Simulation summary

Hg2ZnSeTe2 in P3m1, at a pressure of 2 GPa
functional: GGA-PBEsol
cell volume per atom: 29.3 Å³ per atom

barium lead zirconium oxide Ba2PbZr2O7 in I4/mmm, at a pressure of 10 GPa
functional: GGA-PBEsol
cell volume per atom: 14.6 Å³ per atom

NbCu2Al intermetallic in Fm-3m
functional: r²SCAN
cell volume per atom: 13.9 Å³ per atom

AlGa3TeSeS2 in P1, ordered P1 structure with 0% unlike-atom pairs
functional: rev-vdW-DF2
remark: doubtful: it relaxed to a cell whose proportions differ from the given one's by over 8%
cell volume per atom: 24.8 Å³ per atom